Compound  Symmetry  Functional  Result
AgSO₄  P1̄  r2SCAN  electron density-of-states effective mass 5.3 m_e; CB effective density of states at 300 K 3.1e+20 cm⁻³; ΔE to next CB (same spin) 0.04 eV; mh 3.0 m_e; hole DOS mass mdh 8.4 m_e; effective density of states in the valence band at 300 K 6.1e+20 cm⁻³
SrNpN₃  C2/m  r2SCAN  electron density-of-states effective mass 21 m_e; CB effective density of states at 300 K 2.4e+21 cm⁻³; energy distance from the lowest conduction band to the next 0.15 eV; mh 0.40 m_e; hole DOS mass mdh 1.2 m_e; effective density of states in the valence band at 300 K 3.3e+19 cm⁻³
K₂Ti(O₂)F₄·H₂O  P2₁/c  r2SCAN  electron density-of-states effective mass 28 m_e; CB effective density of states at 300 K 3.8e+21 cm⁻³; energy distance from the lowest conduction band to the next 0.00 eV; mh 11 m_e; hole DOS mass mdh 11 m_e; effective density of states in the valence band at 300 K 9.6e+20 cm⁻³
KNaHfF₆  P3̄1c  r2SCAN  electron density-of-states effective mass 0.64 m_e; CB effective density of states at 300 K 1.3e+19 cm⁻³; energy distance from the lowest conduction band to the next 0.56 eV; hole DOS mass mdh 44 m_e; effective density of states in the valence band at 300 K 7.4e+21 cm⁻³; valence-band separation Ev1 − Ev2 0.00 eV
Tl₂MnZr₂S₆  C2/m  r²SCAN+rVV10  electron density-of-states effective mass 3.1 m_e; CB effective density of states at 300 K 1.3e+20 cm⁻³; ΔE to next CB (same spin) 0.02 eV; mh 1.4 m_e; hole DOS mass mdh 3.1 m_e; effective density of states in the valence band at 300 K 1.4e+20 cm⁻³
HgFe2S2  I4/mmm  r²SCAN+rVV10  electron density-of-states effective mass 3.3 m_e; CB effective density of states at 300 K 1.5e+20 cm⁻³; ΔE to next CB (same spin) 0.03 eV; mh 0.79 m_e; hole DOS mass mdh 0.81 m_e; effective density of states in the valence band at 300 K 1.8e+19 cm⁻³
C₁₂H₂₀Cl₂CuN₄O₁₂  P1̄  r²SCAN+rVV10  electron density-of-states effective mass 16 m_e; CB effective density of states at 300 K 1.6e+21 cm⁻³; ΔE to next CB (same spin) 1.69 eV; energy distance to the bottom of the conduction band of opposite spin 1.66 eV; hole DOS mass mdh 11 m_e; effective density of states in the valence band at 300 K 9.5e+20 cm⁻³
RbLiPuCl₆  P3̄1c  r²SCAN+rVV10  electron density-of-states effective mass 21 m_e; CB effective density of states at 300 K 2.4e+21 cm⁻³; ΔE to next CB (same spin) 0.00 eV; energy distance to the bottom of the conduction band of opposite spin 1.03 eV; mh 27 m_e; hole DOS mass mdh 7.3 m_e
Ba4NiSbO8  Cmmm  r²SCAN+U  electron density-of-states effective mass 3.7 m_e; CB effective density of states at 300 K 1.8e+20 cm⁻³; ΔE to next CB (same spin) 1.93 eV; mh 3.2 m_e; hole DOS mass mdh 8.0 m_e; effective density of states in the valence band at 300 K 5.7e+20 cm⁻³
Ag₂SiP₂  I4̄2d  r2SCAN  electron density-of-states effective mass 0.36 m_e; CB effective density of states at 300 K 5.3e+18 cm⁻³; energy distance from the lowest conduction band to the next 0.91 eV; mh 0.28 m_e; hole DOS mass mdh 0.29 m_e; effective density of states in the valence band at 300 K 3.8e+18 cm⁻³
Fr(NH₃)NH₂  Pnma  r2SCAN  electron density-of-states effective mass 0.37 m_e; CB effective density of states at 300 K 5.6e+18 cm⁻³; energy distance from the lowest conduction band to the next 1.31 eV; mh 8.5 m_e; hole DOS mass mdh 13 m_e; effective density of states in the valence band at 300 K 1.2e+21 cm⁻³
Ca₂Zr₃O₈  C2/m  r2SCAN  electron density-of-states effective mass 1.3 m_e; CB effective density of states at 300 K 3.7e+19 cm⁻³; energy distance from the lowest conduction band to the next 0.37 eV; mh 2.6 m_e; hole DOS mass mdh 7.2 m_e; effective density of states in the valence band at 300 K 4.9e+20 cm⁻³
K2UI5  Pnma  r²SCAN+U  electron density-of-states effective mass 2.7 m_e; CB effective density of states at 300 K 1.1e+20 cm⁻³; ΔE to next CB (same spin) 0.00 eV; energy distance to the bottom of the conduction band of opposite spin 0.64 eV; mh 30 m_e; hole DOS mass mdh 13 m_e
TlPuCl₅  C2/c  r²SCAN+rVV10  electron density-of-states effective mass 12 m_e; CB effective density of states at 300 K 1e+21 cm⁻³; ΔE to next CB (same spin) 0.00 eV; energy distance to the bottom of the conduction band of opposite spin 1.05 eV; mh 3.3 m_e; hole DOS mass mdh 2.3 m_e
C₁₅H₁₂Cl₂O₂  P1̄  r²SCAN+rVV10  electron density-of-states effective mass 10 m_e; CB effective density of states at 300 K 7.9e+20 cm⁻³; energy distance from the lowest conduction band to the next 0.04 eV; mh 2.6 m_e; hole DOS mass mdh 3.5 m_e; effective density of states in the valence band at 300 K 1.7e+20 cm⁻³
Ba₂CaCu₃F₁₄  C2/c  r2SCAN  electron density-of-states effective mass 15 m_e; CB effective density of states at 300 K 1.5e+21 cm⁻³; ΔE to next CB (same spin) 0.00 eV; hole DOS mass mdh 17 m_e; effective density of states in the valence band at 300 K 1.7e+21 cm⁻³; ΔE to next VB (same spin) 0.00 eV